Computed values

With HSE06 ΔSCF on r2SCAN+rVV10 geometries, we obtain for a surface N atom (bonded to 3 Al, and to Al of the adsorbate; level with the adsorbate-free surface's top heavy atom) beside intact adsorbed AlEt3 on bare AlN(10-10) (coverage 1.08 per nm²) (remark: its lab check passed, but had no case like this; partly dissociated, with a bond stretched by over 18%; at best metastable, as a reacted form is lower) a N 1s binding energy (referenced to the vacuum level of the adsorbate-free surface, calibrated to one measured line) of 401.15 eV and a N 1s chemical shift referenced to the substrate's own N 1s line of 0.03 eV. Calculations on an N atom (in C8H26N4Zr; bonded to H, 2 C and Zr; donating an H bond to O; one of 2 alike) of reacted Zr(NMe2)4 (turned into C8H26N4Zr (with H2 from the slab, on O)) on HfO₂(-111) (monoclinic, hydroxylated, 2.3 terminal OH + 2.3 bridging OH + 2.3 H₂O per nm²) (coverage 0.76 × 10¹⁴ cm⁻²) with HSE06 ΔSCF on r2SCAN+rVV10 geometries (remark: its lab check passed, but had no case like this; other products may be lower) yield a N 1s binding energy (referenced to the vacuum level of the adsorbate-free surface, calibrated to one measured line) of 404.81 eV. With HSE06 ΔSCF on r2SCAN+rVV10 geometries, we obtain for an N atom (in F2N; bonded to 2 F, and to Ge of the surface) of reacted NF3 (split into F2N (on Ge) and F (on Ge)) on H/Ge(100)-(2×1) (1 ML, one H per dimer atom) (coverage 0.78 × 10¹⁴ cm⁻²) (remark: other products may be lower; less sure, as electrons probably drifted into a level that the hole pulls down) a N 1s binding energy (referenced to the vacuum level of the adsorbate-free surface, calibrated to one measured line) of 406.60 eV. With r2SCAN ΔSCF on r2SCAN+rVV10 geometries, we obtain for an N atom (in C6H20AlN3; bonded to 2 C and Al) of reacted Al(NMe2)3 (turned into C6H20AlN3 (with H2 from the slab, on O)) on (0001) surface of α-quartz (SiO₂) with 9.7 geminal silanol groups per nm² (coverage 0.70 × 10¹⁴ cm⁻²) (remark: its lab check passed, but had no case like this; other products may be lower) a N 1s binding energy (referenced to the vacuum level of the adsorbate-free surface, calibrated to one measured line) of 403.85 eV. With PBEsol ΔSCF on r2SCAN+rVV10 geometries, we obtain for an N atom (in C8H25N4Zr; bonded to 2 C and Zr; one of 3 alike) of reacted Zr(NMe2)4 (turned into C8H25N4Zr (with H from the slab, on O)) on Al₂O₃ (amorphous, 7.2 surface OH per nm²) (coverage 0.45 × 10¹⁴ cm⁻²) (remark: its lab check passed, but had no case like this; one small patch, and a learned potential made the glass; the surface is metastable, as it has a lower form; other products may be lower) a N 1s binding energy (referenced to the vacuum level of the adsorbate-free surface, calibrated to one measured line) of 402.47 eV. Calculations on a surface N atom (bonded to 4 Ta, and to B of the adsorbate; 0.2 Å above the adsorbate-free surface's top heavy atom) beside intact adsorbed BCl3 on distorted cubic TaN(100) without adsorbates (coverage 0.65 × 10¹⁴ cm⁻²) with RPBE ΔSCF on r2SCAN+rVV10 geometries (remark: its lab check passed, but had no case like this; the thin slab distorts; the surface is metastable, as it has a lower form; the slab is probably too thin, so it may be 0.4 eV off; a bond of the surface opens) yield a N 1s binding energy (referenced to the Fermi level, calibrated to one measured line) of 398.25 eV and a N 1s chemical shift referenced to the substrate's own N 1s line of -0.20 eV. With HSE06 ΔSCF on r2SCAN+rVV10 geometries, we obtain for a surface N atom (bonded to 2 H and Si, and to Hf of the adsorbate; donating an H bond to O; 0.5 Å below the adsorbate-free surface's top heavy atom; one of 2 alike) beside intact adsorbed HfF4 on amorphous Si2N2O with 1.7 NH2, 3.4 OH and 3.4 NH per nm² (coverage 0.85 per nm²) (remark: its lab check passed, but had no case like this; one small patch, and a learned potential made the glass; the surface is metastable, as it has a lower form) a N 1s binding energy (referenced to the vacuum level of the adsorbate-free surface, calibrated to one measured line) of 404.25 eV and a N 1s chemical shift referenced to the substrate's own N 1s line of 1.98 eV. With r2SCAN ΔSCF on r2SCAN+rVV10 geometries, we obtain for an N atom (bonded to 2 C and Zr; one of 2 alike) of intact adsorbed Zr(NEtMe)4 on uncovered (111) face of iridium (coverage 0.63 × 10¹⁴ cm⁻²) (remark: its lab check passed, but had no case like this) a N 1s binding energy (referenced to the Fermi level, calibrated to one measured line) of 397.31 eV.